Simulation summary

Task: estimate the GGA-PBEsol result for monoclinic Ag3Cu5O4 in #8.
Answer: theoretical E_gap 0.31 eV

Task: estimate the r²SCAN result for Ba3SrMn4F16 in Cm.
Answer: magnetization M 0.00 Bohr magnetons per atom

Task: estimate the GGA-PBE result for triclinic Mg2CdZnTe4 in #1.
Answer: direction-averaged hole mass mh (harmonic mean) 0.321 m₀ and total energy with respect to the Pm configuration with 46% unlike-atom pairs 0.295 meV/atom

Q: What does GW (G0W0@LDA) give for tetragonal PbTiO3 in P4mm (+2% biaxial strain in the (110) plane)?
A: The theoretical direct gap Eg,dir is 3.853 eV.

Q: What does GGA-PBEsol give for rhombohedral Sn2SO3 in #166?
A: The heat of formation is -1.23 eV atom⁻¹.

Q: What does rev-vdW-DF2 give for monoclinic Sn3GeO4 in #8 (at a pressure of 8 GPa)?
A: The theoretical direct gap Eg,dir is 1.503 eV.

Task: estimate the HSE06@PBE result for 6H-silicon carbide ((0001)-plane biaxial strain: -2%).
Answer: theoretical direct gap Eg,dir 4.120 eV
As measured, unstrained SiC (3C, F-43m) has a smallest direct gap of 6.0 eV (298 K).

Task: estimate the GGA-PBEsol result for hexagonal AgLaF4 in #187.
Answer: volume per atom 12.9 A^3/atom

Q: What does r²SCAN+D3(BJ) give for SrCa2F6 in I4/mmm (remark: doubtful)?
A: The direction-averaged hole mass mh (harmonic mean) is 2.119 m₀.

Q: What does GGA-PBE give for orthorhombic Cu12Sn2SiGe in #42 ((010)-plane biaxial strain: -2%)?
A: The cell parameter a is 8.335 Å, the cell length b is 11.37 Å, the c lattice constant is 9.107 Å, the density ρ is 8.471 g/cc, the average nearest-neighbor distance is 2.569 Å and the d_min(Ge–first shell) is 2.586 Å.

Task: estimate the HSE06 result for a two-dimensional structure of CdAs2SnS6.
Answer: valence band maximum below the vacuum level 6.16 eV

Task: estimate the GGA-PBEsol result for tetragonal NbZrGe2O8 in #115 (at a pressure of 6 GPa).
Answer: volume per atom 10.2 A^3/atom

Task: estimate the GW (G0W0@PBE) result for wurtzite aluminum nitride (under uniaxial strain of -1.6% in the [0001] direction).
Answer: theoretical direct gap Eg,dir 5.682 eV
When unstrained AlN (2H, P63mc) is measured, the band gap is 6.2 eV (direct).

Task: estimate the GGA-PBE result for rhombohedral CdAg4Sb2 in #166.
Answer: theoretical E_gap 0.00 eV

Q: What does GGA-PBE give for orthorhombic TiWO4 in #65 ((001)-plane biaxial strain: +2.4%)?
A: The cell parameter a is 6.836 Å, the cell length b is 7.083 Å, the c lattice constant is 2.818 Å, the density ρ is 7.198 g/cc, the average nearest-neighbor distance is 2.010 Å and the d_min(W–first shell) is 1.996 Å.

Task: estimate the r²SCAN result for tetragonal lithium hydroxide (LiOH) in #129 (+2% biaxial strain in (001), no Poisson relaxation).
Answer: direction-averaged hole mass mh (harmonic mean) 1.891 m₀

Task: estimate the GGA-PBE result for monoclinic LuScTa2Se8 in #8 ((010)-plane biaxial strain: -1.5%).
Answer: theoretical direct gap Eg,dir 0.642 eV

Q: What does GGA-PBE give for FeCoB2 in P21/m (remark: doubtful: it includes the strain energy of another functional's geometry)?
A: The heat of formation is -0.34 eV atom⁻¹.

Q: What does PBE+D3(BJ) give for GeSiC2 in P-6m2 (+0.75% biaxial strain in the (0001) plane)?
A: The theoretical direct gap Eg,dir is 1.478 eV.

Task: estimate the PET-OMAD-S+D3(BJ) (machine-learned potential) result for tetragonal Ga2AlAs3 in #119.
Answer: volume per atom 22.1 A^3/atom

Task: estimate the GGA-PBE result for trigonal In3AlGa2N6 in #157 (under uniaxial strain of -3% in the [0001] direction).
Answer: electron effective mass 0.12 m₀

Task: estimate the GGA-PBEsol result for HfV3O8 in Pmmm (on the lattice of TiV3O8).
Answer: magnetization M 0.25 Bohr magnetons per atom

Q: What does PW91 give for rock-salt tin(II) telluride in #225?
A: The G_VRH is 27.66 GPa, the polycrystalline Young's modulus (Hill) is 67.87 GPa, the elastic modulus C11 is 116.8 GPa, the elastic modulus C12 is 3.71 GPa, the elastic modulus C44 is 16.38 GPa and the νH is 0.227.
When it is measured, the shear modulus is 19.7 GPa (ultrasonic pulse echo), the Young's modulus is 51.2 GPa (ultrasonic pulse echo), the C11 is 109.3 GPa (298 K), the C12 is 7.5 GPa (298 K), the C44 is 9.7 GPa (rock salt, 293 K) and the Poisson's ratio is 0.3 (ultrasonic pulse echo).

Task: estimate the r²SCAN+rVV10 result for Ru2MoGe2Si4 in Cm.
Answer: electronic density of states near the Fermi level (within about 0.2 eV) 0.326 states/eV per atom

Task: estimate the LDA result for trigonal AlB3N2P2 in #156 (remark: doubtful: it includes the strain energy of another functional's geometry).
Answer: heat of formation -0.19 eV atom⁻¹

Q: What does GFN1-xTB (tight binding) give for h-boron nitride in #194 (under uniaxial strain of -2% in the [11-20] direction)?
A: The electron effective mass is 0.71 m₀.

Q: What does GGA-PBEsol give for a sheet of MoTe4Br (+2% uniaxial strain in its plane, at right angles to a shortest lattice vector) (remark: without LO-TO splitting)?
A: The highest optical phonon frequency at Γ is 287 cm⁻¹.

Q: What does GGA-PBE give for SnWO5 in Pmn21 (+1.5% uniaxial strain along [100])?
A: The electron effective mass is 0.70 m₀.

Q: What does GGA-PBE give for tetragonal Ba2CaTi3O9 in #123 ((001)-plane biaxial strain: +0.5%)?
A: The theoretical direct gap Eg,dir is 2.024 eV.

Q: What does HSE06@PBE give for cubic perovskite silver tantalate (-3% biaxial strain in (001), no Poisson relaxation)?
A: The theoretical direct gap Eg,dir is 4.063 eV.

Q: What does GGA-PBEsol give for tetragonal TaCuCoAl in #99?
A: The electronic density of states near the Fermi level (within about 0.2 eV) is 0.624 states/eV per atom, the G_VRH is 85.11 GPa, the polycrystalline Young's modulus (Hill) is 221.8 GPa, the elastic modulus C11 is 263.9 GPa, the elastic modulus C12 is 153.5 GPa and the elastic modulus C13 is 149.0 GPa.

Q: What does LDA give for tetragonal AgTe2Se in #139 (under uniaxial strain of -4.5% in the [001] direction)?
A: The avg. Fermi velocity vF is 7.453 10⁵ m/s and the uniaxial stress σ (positive in tension) is -5.269 GPa.